Computed values

| Crystal | Space group | Theory | Remark | Total magnetic moment per atom [μB per atom] |
|---|---|---|---|---|
| (C5H6S4Br)2(Br2)(Br3)2 | #2 | r2SCAN+D4 | - | 0.00 |
| AcPaO4 | #59 | r2SCAN meta-GGA | - | 0.00 |
| CsKNaSb | #187 | DFT (PBE) | - | 0.00 |
| V2Mn3Fe4Al3 | #164 | r2SCAN meta-GGA | - | 0.00 |
| B6P | #166 | DFT (PBE) | - | 0.00 |
| Cs2AgVCl6 | #164 | r2SCAN+rVV10 | the magnetic order is undecided | 0.20 |
| Cs3MnBr5 | #193 | r2SCAN+rVV10 | - | 0.00 |
| Ac3AgSnS7 | #4 | HSE06 hybrid DFT | - | 0.00 |
| CaGeOsO5 | C2/c | DFT (PBEsol) | - | 0.00 |
| YCu2Si2 | #139 | r2SCAN meta-GGA | - | 0.00 |
| Sr2Bi2O2Te3 | #12 | DFT (PBE) | - | 0.00 |
| Mg4(CN2)3(N3)2 | #166 | r2SCAN meta-GGA | - | 0.00 |
| Sr2CaAsN | #74 | r2SCAN+rVV10 | - | 0.00 |
| CuSbCl6 | R3 | r2SCAN+rVV10 | - | 0.00 |
| wurtzite-derived ZnSiN2 | - | DFT (PBE) | - | 0.00 |
| Cs3Hg4F12 | P4/mmm | r2SCAN meta-GGA | - | 0.00 |
| NaLiOs2O6 | Pc | r2SCAN meta-GGA | - | 0.00 |
| ZnWO4 | #227 | HSE06 hybrid DFT | - | 0.00 |
| SiB2O5 | #82 | r2SCAN meta-GGA | - | 0.00 |
| PbBrF | P4/nmm | r2SCAN meta-GGA | - | 0.00 |
| NiSiP | P213 | DFT (PBE) | - | 0.00 |
| Li2PtBr6 | #162 | HSE06+D3 | - | 0.00 |
| rock-salt CaSe | #225 | r2SCAN meta-GGA | - | 0.00 |
| Ca2Fe2O5 | #26 | r2SCAN+U | - | 0.00 |